DFT results

(101) face of alpha-cristobalite SiO₂ carrying 4.9 hydroxyls per square nanometre as single silanols, C atom (in a molecule with no bond to the surface; bonded to H, 2 C and Hf; one of 8 alike) of intact adsorbed Hf(MeCp)2Me(OMe), surface coverage 0.61 nm⁻² / r²SCAN on r²SCAN+rVV10 geometries / Bader charge on C in the ground state: -0.18 e / C Bader charge (core-hole state, incl. hole charge): -1.29 e / increase in the adsorbate's Bader electron population with the core hole (an overestimate of the charge transfer): 0.05 / spread of the C 1s initial-state shifts across like atoms (highest minus lowest): 0.24 eV